Computed values

r2SCAN meta-GGA run on Mo₂IrO₆ [P3̄m1], at a pressure of 7.5 GPa (remark: not the ground state) finished: a = 3.487 Å, c = 8.286 Å, ρ = 9.135 g/cc, mean nearest-neighbour distance = 2.084 Å, shortest Mo–neighbor distance in the first coordination shell = 2.098 Å, d_max from Mo to its first coordination shell = 2.131 Å
MS2 run on YScInN₃ [Imm2], uniaxial strain ε = +0.75% along [001] finished: average electron effective mass = 0.41 m0
MACE-MPA-0 (machine-learned potential) run on CaCu₂O₃ [Cmmm] finished: bulk modulus B0 = 102 GPa
DFT (PBEsol) run on hexagonal hafnium diboride, uniaxially strained by +3% along [0001], zero transverse strain finished: electronic DOS in a window of about ±0.2 eV centered on the Fermi energy = 0.102 states/eV per atom, E_strain = 12.35 meV/atom, σ_uniaxial (tensile > 0) = 13.39 GPa
N12 run on C₄H₈N₃O₄As [P1] finished: theoretical minimum direct energy gap = 3.602 eV
HSE06 hybrid DFT run on SrPb2Te3 [P-3m1], on the lattice of SrCa2Te3 finished: theoretical band gap Eg = 1.66 eV
r2SCAN meta-GGA run on Ag₆SbPSe₆ [R3] finished: theoretical band gap Eg = 1.08 eV
r2SCAN meta-GGA run on TiTa₃C₃Si [R3m] finished: ρ = 11.06 g/cc, mean nearest-neighbour distance = 2.248 Å, a = 3.095 Å, c = 35.55 Å, mean distance between the titanium site and the 6 closest atoms = 2.191 Å
DD-RSH-CAM run on CdTiSeO₆ [P3̄1c], at the lattice parameters of CdTiTeO₆ finished: theoretical band gap Eg = 4.10 eV
r2SCAN meta-GGA run on Pd₅Cu₃ [P4/mmm], at the lattice parameters of Au₅Cu₃ finished: electronic DOS in a window of about ±0.2 eV centered on the Fermi energy = 0.990 states/eV per atom, modulus of rigidity (Hill average) = 34.15 GPa, modulus of elasticity (Hill average) = 90.93 GPa, second-order elastic constant C11 = 138.9 GPa, second-order elastic constant C12 = 54.50 GPa, second-order elastic constant C13 = 79.02 GPa
r2SCAN meta-GGA run on AuIn₂ [Pnma], -1% (001) biaxial strain finished: electronic DOS in a window of about ±0.4 eV centered on the Fermi energy = 0.372 states/eV per atom, E_strain = 1.455 meV/atom, average in-plane stress (tensile positive) = -1.047 GPa
MACE-MPA-0 (machine-learned potential) run on Hf₂ZrGeO₈ [Pm] finished: V/N = 19.9 Å³ per atom
HSEsol run on FeCo₄Pt₆Cu [Pmm2] finished: net spin moment = 1.17 μB per atom
r²SCAN+D3(BJ)-ATM run on C₁₀H₅ClO₃ [P1̄], at a pressure of 4 GPa finished: theoretical minimum direct energy gap = 2.560 eV
r2SCAN meta-GGA run on Pb₂HgSe₂Te [Cm] finished: bulk modulus B0 = 28 GPa
r²SCAN+D3(BJ) run on C₁₀H₆Br₂N₂O₄ [P1̄] finished: V/N = 12.2 Å³ per atom